Computed values

O_i near the Al2SiO5/GaN(0001) interface, 0.0 Å into the amorphous Al2SiO5 from interface 2, the N face, (000-1), of GaN against Al2SiO5, bonded to 1 Al + 3 Ga at charge +2, bonded to 1 Ga + 2 Si at charge -2 / HSE06 (remark: one site in one model; a metastable level; this method missed its lab check) / -1/-2 CTL referenced to the VBM of amorphous Al2SiO5 3.23 eV / trap depth below the conduction band of amorphous Al2SiO5, -1/-2 transition 2.49 eV